LDA predicts that TiIn3N4 (space group No. 221) has a V/N of 11.6 Å³/atom.

LDA gives YScInN3 (space group No. 156) a V/N of 12.3 Å³/atom.

PBEsol predicts that hexagonal WC (space group P-6m2) (+2% biaxial strain in the (0001) plane) has an εzz (z normal to the (0001) plane) of -0.716 %.

PET-MAD-S 1.6 (machine-learned potential) predicts that ordered PbS0.5Te0.5 (space group No. 166) has a V/N of 30.8 Å³/atom.